PBEsol on HSE06 geometries run on bixbyite indium oxide (Ia-3, No. 206), Bi_In, charge +1, spin 1/2, on the In site with 6 O at a mean 2.19 Å, about C2 symmetry, nucleus: In with 6 O at 2.11 to 2.26 Å, 3.44 Å from the atom with the most spin, mean of 2 alike (remark: the isotropic part lacks core polarization) finished: isotropic ¹¹⁵In hyperfine coupling a = 4.14 MHz, axial ¹¹⁵In hyperfine coupling b (A∥ = a + 2b) = -0.44 MHz
r²SCAN on HSE06 geometries run on zinc-blende InP (F-43m), Si on In's site next to a vacancy of P, charge +1, spin 1/2, about Cs symmetry, nucleus: In with 3 P at 2.59 to 2.67 Å and 1 In at 3.22 Å, 4.13 Å from the atom with the most spin, mean of 2 alike (remark: the isotropic part lacks core polarization; in a test radical the isotropic part was over 25% off the all-electron value) finished: isotropic ¹¹⁵In hyperfine coupling a = 247 MHz, axial ¹¹⁵In hyperfine coupling b (A∥ = a + 2b) = 7.89 MHz